{"formula": "amorphous multicomponent oxide with In, Ga and Zn cations in a mole ratio of 1:2:1", "case": "O atom (bonded to 1 In, 2 Ga and 1 Zn at 1.89 to 2.26 Å), defect-free, quenched sample 4", "xc": "HSE06 on r²SCAN geometries", "remark": "such values missed their lab check; a learned potential made the glass", "NQCC C_Q for ¹⁷O [MHz]": 4.08}
{"formula": "clean (0001) surface of ruthenium", "case": "RuO4 adsorbed on a full inhibitor layer of isopropanol (bound by iPrOH → C3H7O* + ½ H2; 3.8 per nm²), less one molecule per cell,, 1.57 nm² cell", "xc": "r²SCAN+rVV10", "remark": "not checked against measurements", "molecular adsorption energy (negative if bound) [eV]": -4.66}
{"formula": "wurtzite ZnO", "case": "Zn-site Ca (Ca_Zn)", "xc": "DD-RSH-CAM", "r_min(Ca–O), charge state q = +2 [angstrom]": 2.12, "Ca displacement from the ideal lattice site, charge state +2 [angstrom]": 0.80, "r_min(Ca–O), charge state q = 0 [angstrom]": 2.16, "Ca displacement from the ideal lattice site, charge state 0 [angstrom]": 0.02}
{"formula": "elementary step MoO(C2H4)Cl2* + * → MoOCl2* + C2H4* on Mo(110)", "xc": "rev-vdW-DF2", "remark": "further bonds break past the saddle", "dTS(Mo-C), breaking bond [angstrom]": 2.73, "abs(ν_imag) at the TS, rigid slab [cm-1]": 116, "net QTAIM charge on the adsorbate in the transition state [e]": -2.16, "ZPE difference between transition state and initial state [eV]": -0.02}
{"formula": "ferroelectric TaLiO3", "case": "N interstitial (N_i)", "xc": "r2SCAN meta-GGA", "r_min(N–O), charge state q = +3 [angstrom]": 1.28, "r_min(N–O), charge state q = +2 [angstrom]": 1.35, "r_min(N–O), charge state q = -1 [angstrom]": 1.50, "r_min(N–Ta), charge state q = -3 [angstrom]": 2.06}
{"formula": "hydrogen-terminated Si(001)-2×1 surface", "case": "reaction SnH4(g) + H* → SnH3* + H2(g) (exchange with a surface group; the molecule's Sn atom gives one of its own H atoms to the leaving group, and takes the surface's) at a surface Si atom, 2.36 nm² cell", "xc": "transition-state theory on r²SCAN+rVV10", "remark": "not checked against measurements", "log10 of the gas-surface reaction rate in s⁻¹ per free site at a reactant gas pressure of 1 Torr and 400 °C": -9.0, "log10 of the gas-surface reaction rate in s⁻¹ per free site at a reactant gas pressure of 1 Torr and 600 °C": -5.7, "log10 of the gas-surface reaction rate in s⁻¹ per free site at a reactant gas pressure of 1 Torr and 800 °C": -3.6, "log10 of the gas-surface reaction rate in s⁻¹ per free site at a reactant gas pressure of 1 Torr and 1000 °C": -2.2, "base-10 logarithm of the rate constant (s⁻¹) at 400 °C, with the adsorbed state as the initial state": -0.7}
{"formula": "NEt3 adsorbed on hydroxylated anatase TiO2(001), with 4.7 terminal OH per nm²", "case": "coverage 0.78 per nm², intact", "xc": "r²SCAN+rVV10", "remark": "not checked against measurements; the real surface's reconstruction is left out; at best metastable, as a reacted form is lower in r2SCAN+rVV10", "E_ads (negative for stable adsorption) [eV]": -0.97}
{"formula": "reaction Rh(acac)(CO)2* → Rh(acac)(CO)* + CO* on Rh(111) precovered with 5.1 O per nm²", "case": "1.57 nm² cell, acac: acetylacetonate", "xc": "harmonic transition-state theory on RPBE//rev-vdW-DF2", "remark": "may be too fast, as any rise to the separated fragments isn't counted; the reactant is unbound in this method, so this means little", "log10 kf(200 °C) in s⁻¹": 8.2, "log10 kf(300 °C) in s⁻¹": 9.1, "log10 kf(400 °C) in s⁻¹": 9.7}
{"formula": "otherwise H-passivated Si(001)-2×1 surface", "case": "reaction H* + Cl* → HCl(g) (recombinative desorption) at neighbouring atoms of two dimers in one row (Si-H and Ge-Cl), 2.36 nm² cell", "xc": "HSE06-D3(BJ)//r²SCAN+rVV10 with a ωB97M-V cluster correction", "remark": "not checked against measurements", "ΔE_rxn (adsorbed products, before desorption) [eV]": 2.74}
{"formula": "MoP", "sg": "#187", "case": "unsupported 0.8-nm-thick nanosheet with (0001) faces, made, 5 atomic layers, both faces Mo-terminated, 300 K, current along [1-100]", "xc": "r2SCAN meta-GGA", "remark": "not checked against measurements; magnetic here, unlike the bulk, perhaps spuriously; functionals differ widely on its moments", "ballistic conductance per unit width G/W [G₀/nm]": 7.29, "ballistic conductance per unit cross-sectional area [×10¹⁵ S/m²]": 0.710, "conductance per unit cross section relative to bulk in the ballistic limit": 1.20, "σ/σ_bulk (same constant τ)": 0.734, "ratio of majority-spin to total ballistic conductance [%]": 43}
{"formula": "RuTi", "sg": "Pm-3m", "case": "Cu on Ti's site", "xc": "r2SCAN meta-GGA", "QTAIM atomic charge q(Cu) [e]": -0.13, "Cu magnetic moment [Bohr magnetons]": 0.0, "Ω_rel [Å^3]": -3.3, "nearest Cu–Ru separation [angstrom]": 2.70, "nearest Cu–Ti separation [angstrom]": 2.96}
{"formula": "pristine CoSi2(111) terminated by a complete Si–Co–Si triple layer", "case": "surface Si atom (bonded to 3 Co and 3 Si, and to Si of the adsorbate; level with the adsorbate-free surface's top heavy atom; one of 2 alike) beside reacted SiH2I2 (split into SiH2 (on Co and Si) and 2 × I (on Co and Si)), coverage 0.91 per nm²", "xc": "r²SCAN ΔSCF on r²SCAN+rVV10 geometries", "remark": "its lab check passed, but had no case like this; other products may be lower", "Si 2p3/2 binding energy (referenced to the Fermi level, calibrated to one measured line) [eV]": 99.06, "Si 2p3/2 core-level shift with respect to the substrate line [eV]": -0.33, "initial-state part of BE(Si 2p3/2) − BE(substrate Si 2p3/2) [eV]": -0.14, "final-state (screening) contribution to the Si 2p3/2 binding energy shift from the substrate line [eV]": -0.19}
{"formula": "ScF3(100) slab at its fivefold-coordinated site", "case": "reaction Sc* + 3 F* + C2H6(g) → Sc vacancy + ScF2(C2H5)(g) + HF(g) at a top Sc atom (originally bonded to 5 F), 1.62 nm² cell", "xc": "r²SCAN+rVV10", "remark": "this method missed its lab check on which materials etch; the vacancy's form may be peculiar to r2SCAN+rVV10", "overall reaction energy per atom removed [eV]": 7.98}
{"formula": "SiH2I2 on bare alpha-Al2O3(0001)", "case": "coverage 0.73 per nm², reacted: split into SiH (on O), H (on Al) and 2 × I (on Al), 1 Si-H and 2 I-Si bonds opened", "xc": "r²SCAN+rVV10", "remark": "not checked against measurements; other products may be lower", "adsorption energy of the reacted state relative to the gas-phase molecule (negative if exothermic) [eV]": -5.33}
{"formula": "W_Cu defect 1.8 Å below the Cu(100) surface", "xc": "rev-vdW-DF2", "W z-coordinate relative to the top atoms of the clean slab (positive towards vacuum) [angstrom]": -1.65, "shift of W from its lattice site [angstrom]": 0.10, "distance between W and the closest Cu atom [angstrom]": 2.55, "AIM atomic charge q_W [e]": 0.52, "maximum atomic displacement d_max in the host [angstrom]": 0.13}
{"formula": "gaseous SnCl3(OPh)⁺", "case": "doublet, cation of: trichloro(phenoxo)tin", "xc": "ωB97X-D3(BJ)", "charge on the Sn atom from Hirshfeld population analysis (HPA) [e]": 0.68, "min. signed Hirshfeld charge on one Cl atom [e]": -0.08, "most positive Cl net atomic charge by Hirshfeld partitioning [e]": -0.05, "Hirshfeld charge on the phenoxo ligand [e]": 0.53, "Hirshfeld spin density on Sn": 0.01, "per-atom Cl Hirshfeld spin population": 0.00}
{"formula": "amorphous In-Ga oxide (In:Ga = 1:5)", "case": "Ga atom (neighbours O at 1.87, 1.87 and 1.89 Å; nearest metal Ga at 3.19 Å; 1.9 Å from the defect) with the most spin in its sphere at an O vacancy (charge +1; the missing O was bonded to 1 In and 3 Ga; nearest metals Ga at 1.9 Å, Ga at 2.2 Å, Ga at 2.3 Å, In at 2.5 Å and Ga at 3.4 Å)", "xc": "LAK on r²SCAN geometries", "remark": "a learned potential made the glass; this form is never the stable one in HSE06", "spin-up minus spin-down s-electron count in the atomic PAW sphere [electrons]": 0.112, "np↑ − np↓ within the atomic PAW sphere [electrons]": 0.081, "nd↑ − nd↓ in the atom's PAW sphere [electrons]": 0.010}
{"formula": "GaAs", "sg": "#216", "case": "periodically ordered alloy containing 1 P_As per 4 As lattice sites, neutral Ga4As3P cell of symmetry P-43m, in tension along [111], other stresses relaxed", "xc": "r2SCAN meta-GGA", "volumetric strain at a tensile strain of 15% [%]": 11.8, "volumetric strain at a tensile strain of 17.5% [%]": 14.4}
{"formula": "F on O's site in amorphous In-Ga-Zn oxide (In:Ga:Zn = 2:2:1)", "case": "at an O site originally bonded to Ga at 1.83 Å, Ga at 1.99 Å, In at 2.14 Å", "xc": "r2SCAN meta-GGA", "remark": "a learned potential made the glass; not checked against measurements; one site in one model; in a larger cell the conduction band may take its electrons", "E_CBM - E(+/-) [eV]": -1.08}
{"formula": "amorphous multicomponent oxide with In, Ga and Zn cations in a mole ratio of 5:1:6", "case": "O atom (bonded to 2 In and 1 Zn; 2.70 Å from the defect) at an O vacancy holding one H (charge +1; as H on metal; the missing O was bonded to 1 In, 1 Ga and 1 Zn; nearest metals Ga at 1.8 Å, Zn at 2.0 Å, In at 2.5 Å, Zn at 3.3 Å and In at 3.8 Å)", "xc": "LAK on r²SCAN geometries", "remark": "such values missed their lab check; a learned potential made the glass", "NQCC C_Q for ¹⁷O [MHz]": 5.05}
{"formula": "gas-phase reaction Si3H8 + NH3 → SiH2(SiH3)(NH2) + SiH4", "xc": "PBE0-D3(BJ)", "remark": "not checked against measurements; the barrier from the reactants' complex may be much higher", "single-step enthalpy barrier at 298 K from separated reactants [kJ mol⁻¹]": 138.8, "entropy of activation at 298 K and 1 bar (elementary step, from separated reactants) [J/(mol K)]": -146}
{"formula": "W_6 on clean Ta-terminated θ-TaN(0001)", "case": "lowest heaped or upright form", "xc": "DFT (PBEsol)", "shortest W-W distance in the cluster [angstrom]": 2.47, "shortest distance to a surface Ta atom [angstrom]": 2.54, "net atomic charge summed over the cluster, Bader method [e]": -1.74, "net spin magnetisation of the cluster by Hirshfeld partitioning [Bohr magnetons]": 0.0, "metal–support adhesion energy of the whole cluster, with the free cluster held in its adsorbed shape (positive if bound) [eV]": 21.84}
{"formula": "the midpoint of the slip by 1/6[11-2] on (111) in a random fcc Ag0.75Zn0.25 alloy", "case": "without segregation", "xc": "RPBE on r²SCAN geometries", "remark": "not checked against measurements", "generalised stacking fault energy [mJ/m²]": 66.3}
{"formula": "amorphous multicomponent oxide with In, Ga and Zn cations in a mole ratio of 1:1:2", "case": "In atom (bonded to 5 O; to 6 O without the defect; 3.92 Å from the defect) at interstitial H (charge -1; as H on metal; nearest metals Ga at 1.6 Å, Zn at 2.1 Å, Zn at 3.0 Å, In at 3.2 Å and Zn at 3.3 Å)", "xc": "LAK on r²SCAN geometries", "remark": "such values missed their lab check, which had only other elements; a learned potential made the glass; usually not the lowest form at this charge; includes a lasting rearrangement of the glass", "¹¹⁵In nuclear quadrupole coupling constant (C_Q) [MHz]": 306}
{"formula": "MnP-type RhSi(011) slab in which one Rh atom 0.5 Å below the Si-terminated surface is replaced by Mo", "case": "axes b < a < c", "xc": "rev-vdW-DF2", "Mo z-coordinate relative to the top atoms of the clean slab (positive towards vacuum) [angstrom]": -0.24, "shift of Mo from its lattice site [angstrom]": 0.29, "distance between Mo and the closest Si atom [angstrom]": 2.42, "distance between Mo and the closest Rh atom [angstrom]": 2.87, "AIM atomic charge q_Mo [e]": 0.21, "maximum atomic displacement d_max in the host [angstrom]": 0.12}
{"formula": "single Pb atom on a pristine graphene monolayer without a substrate", "case": "where it lands, in a periodic sheet of 72 atoms", "xc": "r²SCAN+rVV10", "work function on the side with the atom [eV]": 3.94}
{"formula": "elementary step CHNH2* + * → NH2* + CH* on Ir(111)", "xc": "optB88-vdW//rev-vdW-DF2", "remark": "the same calculation in rev-vdW-DF2 missed its lab check", "barrier height from the adsorbed reactant to the transition state [eV]": 1.05}
{"formula": "β-Si3N4", "sg": "P63/m", "case": "O on N's site next to O on N's site, charge 0, on the N site with 3 Si at 1.73 to 1.74 Å", "xc": "r2SCAN meta-GGA", "remark": "such values missed their lab check; the frozen core may make Si's shifts 10 to 20% too large", "Si 2p binding energy shift relative to defect-free bulk in the initial-state approximation (single atom 6.2 Å from the defect centre) [eV]": -0.26}
{"formula": "a-InGaZnO (In:Ga:Zn = 1:4:1) with one O atom replaced by N", "case": "at an O site originally bonded to Ga at 1.83 Å, Ga at 1.87 Å, In at 2.25 Å", "xc": "HSE06 hybrid DFT", "remark": "a learned potential made the glass; not checked against measurements, and a related check on crystals missed; one site in one model", "E(+/-) - E_VBM [eV]": 1.97}
{"formula": "CoW3B3", "sg": "#63", "case": "r2SCAN structure, axes a < b < c", "xc": "r²SCAN + Boltzmann transport with a constant mean free path", "remark": "this method missed its lab check; the mean Hall coefficient's sign depends on the scattering that is assumed; the bands' parts of the mean Hall coefficient nearly cancel, so unequal scattering could change even its sign", "295 K ordinary Hall coeff. (low field, B along a, − for electrons, + for holes) [×10⁻¹⁰ m³/C]": 3.13, "weak-field ordinary Hall coefficient at 295 K with the magnetic field along the b axis [×10⁻¹⁰ m³/C]": 3.76, "ordinary part of the weak-field Hall coefficient at 295 K for H//c (RH < 0 if electron-like) [×10⁻¹⁰ m³/C]": -4.25, "ordinary Hall effect (OHE) coefficient averaged over orientations at 295 K (weak field, negative for electrons) [×10⁻¹⁰ m³/C]": 0.881}
{"formula": "gas-phase dissociative ionization e⁻ + GaMe(SMe) → Ga(SMe) + CH3⁺ + 2 e⁻", "xc": "B2GP-PLYP-D3(BJ)//ωB97X-D3(BJ)", "remark": "not checked against measurements", "thermochemical threshold at 0 K [eV]": 10.93}
{"formula": "(100) surface of HfF4 with one extra HfF4 unit", "case": "reaction HfCl3* + F* + HCl(g) → HfCl4* + HF(g) at the added Hf atom (originally bonded to 6 F), 1.52 nm² cell", "xc": "HSE06-D3(BJ)//r²SCAN+rVV10", "remark": "not checked against measurements; a state may be metastable", "ligand-uptake reaction energy [eV]": 0.28}